tetragonal SbGaO2Se (No. 99), biaxial ε_∥ = +1.5%, (001) plane | MACE-MPA-0 (machine-learned potential) | average volume per atom: 17.4 A^3/atom